DFT results

We ran r2SCAN + spin-orbit coupling + Boltzmann transport with a constant mean free path on hexagonal LaRh3 [P63/mmc, No. 194] (r2SCAN-optimized geometry) (remark: the same calculation in r2SCAN missed its lab check) and found that its ordinary R_H (B ∥ a, B → 0, 295 K) is -3.60 ×10⁻¹⁰ m³/C, its low-field ordinary R_H (295 K, H ∥ c) is 2.99 ×10⁻¹⁰ m³/C and its direction-averaged ordinary low-field Hall coefficient R_H at 295 K (negative for electrons) is -1.41 ×10⁻¹⁰ m³/C. We ran r2SCAN + Boltzmann transport with a constant mean free path on orthorhombic tungsten digermanide (WGe2) [Pnma, No. 62] (DFT-r2SCAN optimised structure, b_0 < a_0 < c_0) (remark: this method missed its lab check; a component's sign depends on the scattering that is assumed; the bands' parts of the mean Hall coefficient nearly cancel, so unequal scattering could change even its sign) and found that its ordinary R_H (B ∥ a, B → 0, 295 K) is 20.3 ×10⁻¹⁰ m³/C, its ordinary R_H at 295 K (H ∥ b, low-field limit, negative if electron-like) is -43.1 ×10⁻¹⁰ m³/C, its low-field ordinary R_H (295 K, H ∥ c) is -1.62 ×10⁻¹⁰ m³/C and its direction-averaged ordinary low-field Hall coefficient R_H at 295 K (negative for electrons) is -8.14 ×10⁻¹⁰ m³/C.